Calculated properties

[binary-encounter-Bethe (BEB) theory on G0W0 levels//ωB97X-D3(BJ)] gaseous WCl2Br2, name: dibromodichlorotungsten (remark: not checked against measurements): Maxwellian EII rate coefficient at kT_e = 2 eV = 6.7e-16 m³/s, Maxwellian EII rate coefficient at kT_e = 3 eV = 5.2e-15 m³/s, Maxwellian EII rate coefficient at kT_e = 5 eV = 3.2e-14 m³/s, Maxwellian EII rate coefficient at kT_e = 10 eV = 1.6e-13 m³/s
[TASK on r2SCAN+rVV10 geometries] (001)-oriented polar orthorhombic Hf0.5Zr0.5O2 (space group Pca2_1) between short-circuited tantalum-terminated TaN(111) electrodes, 8 cation planes thick, ordered alloy, rock-salt TaN strained to fit the film, abrupt single-domain model, polarization counted from cubic fluorite, with 1/2 F added for each outermost cation at its top interface (remark: not checked against measurements; an electrode reconstructed): shift in the average of the top and bottom electron barriers on switching the polarization from down to up = -0.79 eV
[r²SCAN] In1 P1, Be_In-Sn_In pair, charge 0, Cs symmetry, atom: the defect's Be, with 4 P as neighbours: maximum eigenvalue of the atom's 3×3 on-site Hessian block (all other atoms frozen) = 6.08 eV/Å², intermediate principal value of the onsite force-constant tensor Φii (all other atoms clamped) = 5.79 eV/Å², lowest eigenvalue of the single-atom Hessian (all other atoms frozen) = 4.74 eV/Å²
[HSE06 ΔSCF on r2SCAN geometries] amorphous In-Zn-O with In:Zn = 1:3, random atom, pristine (remark: not checked against measurements; a learned potential made the glass): mean O 1s core-level binding-energy shift over 56 sites (relative to the O mean in the defect-free film) = 0.06 eV, O 1s chemical shift with respect to the average O 1s binding energy in the defect-free film, lowest of 56 sites = -0.66 eV, O 1s BE shift vs. the defect-free film's O mean (highest of 56 sites) = 0.62 eV, 1σ spread of the O 1s core-level binding-energy shift over 56 sites = 0.30 eV, O 1s XPS binding energy shift from the oxygen average of the defect-free film, mean of the 13 sites coordinated to 2 In and 2 Zn = 0.09 eV, O 1s XPS binding energy shift from the oxygen average of the defect-free film, mean of the 4 sites coordinated to 3 In and 1 Zn = 0.12 eV
[r²SCAN] GaN [P63mc], interstitial Ni at the threading edge (a-type) dislocation, Burgers vector 1/3⟨11-20⟩, line along [0001], glide plane (1-100), core structure: 5/7 ring, one defect per 10.4 Å of line (remark: an electronic state is unsure): distance between Ni and its closest neighboring atom at the core, charge 0 = 1.82 Å, Loewdin partial charge of the nickel atom at the dislocation core, for overall defect charge 0 = 0.90 e, distance from the dislocation core center to the most stable site, q = 0 = 0.5 Å, ΔV/V (Voronoi) of its most favorable site in the clean core (q = 0) = 4.8 %
[optB88-vdW//rev-vdW-DF2] reaction Ru(CH2CHCHCH2)(PhEt)* → Ru(cyclo[C(CH2CH2)CHCHCHCHCH])(CH2CHCHCH2)* + H* on Ru(10-15) precovered with 1.2 PhEt per nm², 1.69 nm² cell, PhEt: ethylbenzene (remark: the same calculation in rev-vdW-DF2 missed its lab check on clean surfaces' barriers; an adsorbate's ring lies on the surface, and has nearly left its metal; the barrier may be too high, as the path starts above the reactants' lowest state): Ea from the adsorbed reactant = 1.08 eV
[rev-vdW-DF2] hydroxylated m-HfO2(-111) (2.3 terminal OH and 2.3 μ-OH per nm²), band of the antisymmetric Mo-F stretch of F bonded to Mo (one mode per cell) at the reacting site before the step O-MoF5* + H2O → O-MoF4(OH)* + HF (earlier: MoF6 binds at O-H and loses F as HF), cell area 1.3 nm² (remark: not checked against measurements; other bonds also changed, which the equation doesn't show): infrared intensity I⊥ (per cell, field perpendicular to the surface plane) = 0.0 km/mol
[r2SCAN+rVV10] pristine Cu(111) slab, band of the bend of CH bonded to two C (mixed with the bend of CH bonded to two C and Cu; the 6th highest in wavenumber of 8 such; one mode per cell) at the reacting site after the step aniline → NHPh* + H* (aniline dissociates at a bond to H), cell area 0.9 nm² (remark: not checked against measurements; the product may have lower forms): infrared intensity I⊥ (per cell, field perpendicular to the surface plane) = 0.9 km/mol